Computed values

PBEsol gives SnCdPb₂Te₄ (space group Cccm, no. 66) (uniaxially strained by +0.8% along [100]) a DOS within ~0.4 eV of EF of 0.135 states/eV per atom, a strain-induced change in total energy of 0.278 meV per atom and a uniaxial normal stress (compression negative) of 0.392 GPa. PBEsol gives plutonium monosilicide (space group Pnma, no. 62) a DOS within ~0.4 eV of EF of 2.723 states/eV per atom, a spin polarization near the Fermi level of 81.81 % and a highest spin magnetic moment among all atomic sites of 4.932 μB. PBEsol predicts that Ti₂ZrMoO₈ (space group P422, no. 89) has a DOS within ~0.4 eV of EF of 0.238 states/eV per atom, a spin polarization near the Fermi level of 43.14 % and a highest spin magnetic moment among all atomic sites of 1.509 μB. PBEsol gives Pt₈Nb₃Hf (space group Immm, no. 71) a DOS within ~0.4 eV of EF of 0.416 states/eV per atom, a Hill shear modulus of 77.13 GPa, an isotropic Young's modulus in the Voigt–Reuss–Hill (VRH) scheme of 209.8 GPa, a polycrystalline Poisson's ratio ν (Hill average) of 0.360, a vL (polycrystal) of 4.521 km/s and an isotropic aggregate VS of 2.114 km/s. rMS-RPBEl gives MgLaPtIn3 (space group Pmma) (-3% biaxial strain in the (001) plane) a DOS within ~0.4 eV of EF of 0.347 states/eV per atom. PBEsol predicts that Sc6AsP2Sb3 (space group C2/m) (-1% biaxial strain in the (010) plane) has a DOS within ~0.4 eV of EF of 0.267 states/eV per atom, a strain-induced change in total energy of 2.017 meV per atom and an average in-plane normal stress (+ tensile, − compressive) of -1.569 GPa. PBEsol gives Co₂MnCrZr₂ (space group Cmcm, no. 63) (remark: doubtful) a DOS within ~0.4 eV of EF of 1.200 states/eV per atom, a spin polarization near the Fermi level of -6.40 % and a highest spin magnetic moment among all atomic sites of 1.525 μB. WC gives ordered W₀.₀₆₂₅Mo₀.₉₃₇₅ (space group Pm-3m, no. 221) a DOS within ~0.4 eV of EF of 0.655 states/eV per atom. r2SCAN gives Nb2WSi3C6 (space group P3m1) (+4.5% shear strain between [11-20] and [0001]) a DOS within ~0.4 eV of EF of 0.365 states/eV per atom, a strain-induced change in total energy of 4.425 meV per atom and a tangential stress of 2.539 GPa. PBEsol gives Pt5Pd7 (space group Cm) a DOS within ~0.4 eV of EF of 1.619 states/eV per atom. SCAN+rVV10 gives TaHfK₂O₆ (space group P4/mmm, no. 123) (ordered P4/mmm structure with 33% unlike-atom pairs) a DOS within ~0.4 eV of EF of 0.503 states/eV per atom. optB88-vdW gives In₂Sb₂B₃N₇ (space group Imm2, no. 44) (at the lattice parameters of In₂Al₂B₃N₇) a DOS within ~0.4 eV of EF of 0.097 states/eV per atom. LDA predicts that Ni₉PtFe₂ (space group P4/mmm, no. 123) has a DOS within ~0.4 eV of EF of 1.105 states/eV per atom, a spin polarization near the Fermi level of -42.90 % and a highest spin magnetic moment among all atomic sites of 2.670 μB. HSE06 gives GaPdZrLi (space group P-43m, no. 215) a DOS within ~0.4 eV of EF of 0.185 states/eV per atom. BEEF-vdW predicts that C10H8Br2F2Sb2Ni (space group P-1) has a DOS within ~0.4 eV of EF of 0.164 states/eV per atom, a spin polarization near the Fermi level of -8.83 % and a highest spin magnetic moment among all atomic sites of 0.445 μB. rev-vdW-DF2 gives Ti2Se3Te (space group P-6m2) a DOS within ~0.4 eV of EF of 0.676 states/eV per atom. SOGGA predicts that PdCoIr₂Si₂ (space group P3m1, no. 156) ((0001) biaxial strain, ε = -1%) has a DOS within ~0.4 eV of EF of 0.634 states/eV per atom, a spin polarization near the Fermi level of -25.10 %, a highest spin magnetic moment among all atomic sites of 1.065 μB, a strain-induced change in total energy of 3.604 meV per atom and an average in-plane normal stress (+ tensile, − compressive) of -4.438 GPa. LDA gives Ge3Pb4C5 (space group P3m1) a DOS within ~0.4 eV of EF of 0.309 states/eV per atom. PBEsol predicts that RhRu₅ (space group C2/m, no. 12) ((001) biaxial strain, ε = +1.2%) has a DOS within ~0.4 eV of EF of 0.898 states/eV per atom, a strain-induced change in total energy of 7.577 meV per atom and an average in-plane normal stress (+ tensile, − compressive) of 7.298 GPa. SOGGA predicts that Ni3PdAu4Bi8 (space group P-3m1) has a DOS within ~0.4 eV of EF of 0.487 states/eV per atom. PBEsol predicts that Ni₄Zr₂HfAs₄ (space group Pm, no. 6) (at the lattice parameters of HfZr₂Pd₄As₄) has a DOS within ~0.4 eV of EF of 0.459 states/eV per atom. LDA gives CuSc₆TeSe (space group P-62c, no. 190) a DOS within ~0.4 eV of EF of 1.167 states/eV per atom. PBEsol predicts that Y3TiAl2O9 (space group P-3m1) has a DOS within ~0.4 eV of EF of 0.325 states/eV per atom, a spin polarization near the Fermi level of 22.69 % and a highest spin magnetic moment among all atomic sites of 0.265 μB. LDA gives HfNb3O8 (space group R-3m) (-2% biaxial strain in the (0001) plane) a DOS within ~0.4 eV of EF of 0.895 states/eV per atom. LDA gives PbGe₁₄Si (space group P3m1, no. 156) (at 1 GPa) a DOS within ~0.4 eV of EF of 0.101 states/eV per atom. r2SCAN gives Sc2Co3In (space group P63/mmc) a DOS within ~0.4 eV of EF of 0.629 states/eV per atom, a spin polarization near the Fermi level of -21.49 %, a Hill shear modulus of 32.45 GPa, an isotropic Young's modulus in the Voigt–Reuss–Hill (VRH) scheme of 88.81 GPa, an elastic tensor component C11 of 206.4 GPa and an elastic tensor component C12 of 71.89 GPa. r2SCAN gives BaScP2O8 (space group P-3m1) a DOS within ~0.4 eV of EF of 0.672 states/eV per atom. AM05 predicts that PtFe₃Hf₄ (space group Pmmm, no. 47) (ferromagnetic) has a DOS within ~0.4 eV of EF of 0.738 states/eV per atom, a spin polarization near the Fermi level of 25.52 % and a highest spin magnetic moment among all atomic sites of 0.851 μB. rSCAN gives ordered VSe₀.₂₅Te₁.₇₅ (space group P3m1, no. 156) a DOS within ~0.4 eV of EF of 0.306 states/eV per atom, a spin polarization near the Fermi level of 37.90 % and a highest spin magnetic moment among all atomic sites of 1.275 μB. HSE06 predicts that Al₄Ni₄Ru₃FeMn₄ (space group P-43m, no. 215) (at the lattice parameters of Mn₄FeRu₃Ni₄Ga₄) has a DOS within ~0.4 eV of EF of 0.190 states/eV per atom, a spin polarization near the Fermi level of 45.16 % and a highest spin magnetic moment among all atomic sites of 4.069 μB. r2SCAN predicts that Ti₆C₅S (space group C2/m, no. 12) has a DOS within ~0.4 eV of EF of 0.287 states/eV per atom. SCAN predicts that V₆Ta₄GeSi (space group P-3m1, no. 164) ((0001) biaxial strain, ε = +1%) has a DOS within ~0.4 eV of EF of 1.058 states/eV per atom.